compound, symmetry, system, functional, remark, result
titanium disilicide, "Cmcm, orthorhombic", "Pt on the Ti site (Pt_Ti), Δμi ≤ 0 and vacancy E_f ≥ 0 as the only bounds on the rich limits, no limits from other compounds", optB86b-vdW on r2SCAN geometries, not checked against measurements, "solution energy of Pt under Ti-rich conditions, relative to bulk Pt 2.62 eV; solution energy of Pt under Si-rich conditions, relative to bulk Pt 0.92 eV"
NbSi2, P6222, "C trapped at a vacancy of Si, C next to 3 Si, including the vacancy's formation, C taken from CH4 with release of H2, removed Si referred to the pure element", r²SCAN, not checked against measurements, heat of solution without zero-point correction 4.69 eV; solution energy E_sol including zero-point energy 4.12 eV